DFT results

compound; space group; functional; remark; highest phonon wavenumber at q = 0 (without LO–TO splitting) [1/cm]
Sr2HgO2Cl2; C2/m, #12; r²SCAN; without LO-TO splitting; 611